First-principles data

- diamond cubic silicon (Fd-3m, no. 227), O-S pair (O<sub>i</sub>–S<sub>Si</sub>), ground-state configuration in each charge state: HSE06 (+1/0) donor level above the valence band 0.79 eV, pressure coefficient of the (+1/0) transition level relative to the valence band maximum -58 meV/GPa, pressure coefficient of the depth of the (+1/0) charge transition level below the conduction band edge 40 meV/GPa
- silicon carbodiimide nitride (Aea2, no. 41), Ga incorporated on the C sublattice: HSE06 (remark: the carriers may be the host's own; a charge may not be stable; the host's gap may be too narrow; not checked against measurements) (−1/−3) transition level above the valence band 4.68 eV, (−1/−3) transition level below the conduction band 1.10 eV